Compound; Space group; Method; Formation energy referenced to the P4/nmm phases of HfSb2 and HfBi2 [meV/atom]
Hf4Bi5Sb3; Fmm2; r²SCAN; 4.527
Hf4Bi3Sb5; Fmm2; r²SCAN; 3.686